First-principles data

Ca2Ni4Al3Ga (No. 21) by HSE -> calculated band gap 0.00 eV